First-principles data

| Crystal | Space group | System | Theory | Result |
|---|---|---|---|---|
| Nb1 O1 Te1 | No. 31 | 20 GPa | WC | DOS within ~0.2 eV of E<sub>F</sub> 0.528 states/eV per atom |
| ordered Hf<sub>0.5</sub>Ti<sub>0.5</sub>WSi<sub>2</sub> | No. 6 | - | DFT-LDA | DOS within ~0.2 eV of E<sub>F</sub> 0.350 states/eV per atom |
| Al4 Co1 | No. 87 | - | GGA-PBEsol | DOS within ~0.2 eV of E<sub>F</sub> 0.477 states/eV per atom |
| Ge2 In2 S1 Te4 | No. 160 | lattice parameters set to Ge<sub>2</sub>Bi<sub>2</sub>STe<sub>4</sub> values | vdW-DF-C09 | DOS within ~0.2 eV of E<sub>F</sub> 0.309 states/eV per atom |
| C1 N3 Nb2 Ti2 | No. 65 | under uniaxial strain of -0.75% in the [001] direction | GGA-PBEsol | DOS within ~0.2 eV of E<sub>F</sub> 0.395 states/eV per atom; energy relative to the unstrained structure 0.778 meV/atom; stress along the uniaxial loading direction (positive for tension) -2.927 GPa |
| C1 N3 Nb2 V2 | No. 44 | - | GGA-PBE | DOS within ~0.2 eV of E<sub>F</sub> 0.498 states/eV per atom |
| Cd1 Hg2 | No. 139 | lattice parameters set to Hf<sub>2</sub>Cd values | r²SCAN | DOS within ~0.2 eV of E<sub>F</sub> 0.319 states/eV per atom; mean carrier speed at the Fermi energy 12.64 10⁵ m/s |
| C2 Ta1 Ti1 | No. 166 | - | GGA-PBE | DOS within ~0.2 eV of E<sub>F</sub> 0.283 states/eV per atom |
| TaCrC2 | P4/mmm | at 5 GPa | GGA-PBEsol | DOS within ~0.2 eV of E<sub>F</sub> 0.636 states/eV per atom; mean carrier speed at the Fermi energy 3.115 10⁵ m/s; spin polarization near the Fermi level 45.73 %; largest single-site spin moment (m<sub>max</sub>) 1.846 μB |
| ordered Sn<sub>0.25</sub>Si<sub>0.25</sub>Ge<sub>0.5</sub> | No. 160 | - | PW91 | DOS within ~0.2 eV of E<sub>F</sub> 0.036 states/eV per atom |
| Au2AgSn | Amm2 | - | GGA-PBE | DOS within ~0.2 eV of E<sub>F</sub> 0.282 states/eV per atom |
| ordered Si<sub>1.5</sub>Sn<sub>0.5</sub>C | No. 156 | - | GGA-PBE | DOS within ~0.2 eV of E<sub>F</sub> 0.081 states/eV per atom |
| Au1 O2 Pb1 | No. 194 | - | revPBE | DOS within ~0.2 eV of E<sub>F</sub> 0.365 states/eV per atom |
| HfZrN2 | Pmma | -3.6% biaxial strain in the (010) plane, other dimensions held | r²SCAN | DOS within ~0.2 eV of E<sub>F</sub> 0.220 states/eV per atom; energy relative to the unstrained structure 71.42 meV/atom; half-trace of the in-plane stress tensor (compression negative) -28.88 GPa |
| C1 N3 Nb2 Ta2 | No. 139 | - | LAK | DOS within ~0.2 eV of E<sub>F</sub> 0.454 states/eV per atom |
| Al1 Mo1 Os2 | No. 225 | lattice parameters set to MoFe<sub>2</sub>Al values | GGA-PBE | DOS within ~0.2 eV of E<sub>F</sub> 0.417 states/eV per atom; mean carrier speed at the Fermi energy 4.702 10⁵ m/s |
| BaNb3O6 | R3m | -0.5% uniaxial strain along [0001] | GGA-PBEsol | DOS within ~0.2 eV of E<sub>F</sub> 0.340 states/eV per atom; energy relative to the unstrained structure 0.398 meV/atom; stress along the uniaxial loading direction (positive for tension) -1.936 GPa |
| P1 Pb1 Sr1 | No. 187 | - | GGA-PBE | DOS within ~0.2 eV of E<sub>F</sub> 0.326 states/eV per atom; mean carrier speed at the Fermi energy 6.573 10⁵ m/s |
| N1 Nb1 Ta1 | No. 8 | - | GGA-PBEsol | DOS within ~0.2 eV of E<sub>F</sub> 0.365 states/eV per atom |
| ordered Hf<sub>0.5</sub>Ti<sub>0.5</sub>Se<sub>2</sub> | No. 164 | under uniaxial strain of +2% in the [11-20] direction | DFT-LDA | DOS within ~0.2 eV of E<sub>F</sub> 0.210 states/eV per atom |
| PbNi3S4 | Pmmm | - | GGA-PBEsol | DOS within ~0.2 eV of E<sub>F</sub> 0.529 states/eV per atom |
| Au3 Ge1 Sn1 Zn3 | No. 6 | - | DFT-LDA | DOS within ~0.2 eV of E<sub>F</sub> 0.312 states/eV per atom |
| ordered W<sub>0.5</sub>Mo<sub>0.5</sub>PBr | No. 187 | 4 GPa | PW91 | DOS within ~0.2 eV of E<sub>F</sub> 0.828 states/eV per atom |
| Mn3AuZn2 | Cmmm | +1.6% uniaxial strain along [001] | GGA-PBEsol | DOS within ~0.2 eV of E<sub>F</sub> 0.867 states/eV per atom; spin polarization near the Fermi level -53.49 %; largest single-site spin moment (m<sub>max</sub>) 3.142 μB; energy relative to the unstrained structure 0.801 meV/atom; stress along the uniaxial loading direction (positive for tension) 1.251 GPa |